DFT results

amorphous InGaZnO$_4$ with a surface OH density of 6.9 nm⁻², Ga atom (bonded to 3 Cl, and to O of the surface) of intact adsorbed GaCl3, coverage 0.86 per nm² by r2SCAN ΔSCF on r2SCAN+rVV10 geometries (remark: its lab check passed, but had no case like this; one small patch, and a learned potential made the glass; the surface is metastable, as it has a lower form; its calibration, in a metal, may not carry over; at best metastable, as a reacted form is lower) -> core-level Ga 2p3/2 binding energy (from the vacuum level of the adsorbate-free surface, calibrated to one measured line) 1123.71 eV